Ge6 Ni7 Pt5 (space group Amm2) (no spin) was studied in r2SCAN, where its volume equals 13 Å³/atom.